First-principles data

Formula, Space group, Case, Functional, Result
Ba1 Ir2 O6, P3̄1m, -, r2SCAN, largest atomic moment 0.40 μB; magnetisation 0.00 T; size of the spin polarisation at Fermi level 0.00 %; lead of parallel spins over the best other order -13 meV per magnetic atom
LaOsGe3, I4mm, (100) surface, r2SCAN, work function 4.14 eV